Calculated properties

* hydroxylated monoclinic HfO2 (-111) facet with 2.3 terminal OH and 2.3 μ-OH groups per nm², surface Hf atom (bonded to 6 O, and to O of the adsorbate; 1.5 Å below the adsorbate-free surface's top heavy atom; one of 2 alike) beside intact adsorbed acetylacetone (enol), surface coverage 0.76 nm⁻²: r2SCAN ΔSCF on r2SCAN+rVV10 geometries (remark: its lab check passed, but had no case like this; at best metastable, as a reacted form is lower; a bond of the surface opens; less sure for a transition metal in a compound) core-level Hf 4f7/2 binding-energy shift (relative to the substrate's own line) 0.03 eV, initial-state part of the Hf 4f7/2 shift (relative to the substrate's own line) -0.04 eV, final-state (screening) part of the Hf 4f7/2 shift (relative to the substrate's own line) 0.07 eV
* NiAl (Pm-3m), step along [1-10] on the (110) surface, unreconstructed, one layer high, from the vicinal (5 5 -1) surface with terraces 14.3 Å wide, lowest-energy edge termination in PBEsol at midway chemical potentials, whose least coordinated atom is Al with 7 neighbours, with 0.5 more Al atoms per period than the crystal and its terraces would have: LDA on rescaled PBEsol geometries (remark: such dipoles came out smaller than the few measured ones) step dipole moment per period (positive if it lowers the work function) 0.224 D
* TiAl3 (I4/mmm), dissolved Cu, rich limits set by the pure elements or spontaneous vacancies, ignoring other compounds: r²SCAN (remark: this method missed its lab check; this route is in doubt) equilibrium activation energy of diffusion by Al vacancies, from its most stable site (Ti-rich) 3.12 eV, equilibrium activation energy of diffusion by Al vacancies, from its most stable site (Al-rich) 4.07 eV
* Mo (Im-3m, cubic), Mo vacancy at the ⟨100⟩ edge dislocation, b = ⟨100⟩, ξ ∥ ⟨011⟩, (011) glide plane, defect repeated periodically every 8.9 Å along the line: RPBE on PBEsol geometries (remark: the same calculation in r2SCAN missed its lab check in other metals) binding energy to the dislocation (positive if they attract) 2.30 eV
* TiSi2 (Fddd, orthorhombic), interstitial Au: r²SCAN Bader charge of Au -2.37 e, magnetic moment of Au 0.0 μB, relaxation volume 29.4 Å³, shortest Au-Si distance 2.28 Å, shortest Au-Ti distance 2.66 Å
* SrPdIn2 (Cmcm), r2SCAN structure, axes a < c < b: GGA-PBEsol mean Fermi velocity 6.81 ×10⁵ m/s
* Pt(111) with adsorbed cyclo-CH2CH2CH2CH2CHCH: optB88-vdW//rev-vdW-DF2 (remark: the same calculation in rev-vdW-DF2 missed its lab check) adsorption energy (negative if bound) -1.52 eV, formation energy (against CH4(g) and H2(g)) 3.70 eV
* ε-TaN(10-11) surface reaction Ta(NH)F(ad) + H(ad) → Ta(NH)(ad) + HF(ad) (N termination): rev-vdW-DF2 (remark: this method missed its lab check; a reactant or product has no intact minimum) activation barrier from the separately adsorbed reactants 3.74 eV
* clean (111) facet of Cu, reaction C6H9* + H2 → hexyne + H* at a full inhibitor layer of 3-hexyne (bound by hexyne → C6H9* + ½ H2; 2.7 per nm²), supercell area of 1.48 nm²: rev-vdW-DF2//r2SCAN+rVV10 (remark: r2SCAN+rVV10 missed its lab check on layers' densities and losses) reaction energy (from the separated reactants to the adsorbed products) -1.05 eV, reaction energy (from the separated reactants to the separated products) 0.24 eV, desorption energy of the gaseous product 1.29 eV
* hexagonal La2O3 (P-3m1), Si on La's site next to a vacancy of La, charge -2, atom: O with 3 La at 2.28 to 2.31 Å, 2.5 Å from the defect: HSE06 ΔSCF on r2SCAN geometries (remark: such values missed their lab check) core-level O 1s binding-energy shift (relative to the same site in the perfect crystal) -0.65 eV, core-level O 1s binding-energy shift (relative to the mean over O's sites in the perfect crystal) -0.51 eV
* Mo(HI)NI2* dissociation to MoNI2* + HI* on β-Mo2N(001) (Mo/N termination): harmonic transition-state theory on RPBE//rev-vdW-DF2 (remark: a lower path, on which other bonds change too, may exist; only an estimate, as no saddle converged) log10 of the forward rate constant in s⁻¹ (200 °C) 6.7, log10 of the forward rate constant in s⁻¹ (300 °C) 7.8, log10 of the forward rate constant in s⁻¹ (400 °C) 8.5, log10 of the backward rate constant in s⁻¹ (300 °C, per site at unit coverages) 5.0
* gaseous AlMe(OEt), name: ethoxo(methyl)aluminium: binary-encounter-Bethe (BEB) theory on Hartree-Fock orbitals with an ωB97M-V threshold (remark: not checked against measurements) peak total electron-impact ionization cross section 13.0 Å², electron energy at the peak of the ionization cross section 72 eV